Computed values

With r2SCAN, we obtain for AuFe2Pd (space group P4mm, no. 99) a volume per atom of 14.3 Å³/atom.
Calculations on NaO2Tl (space group R-3m, no. 166) with HSE06 yield a volume per atom of 13.4 Å³/atom.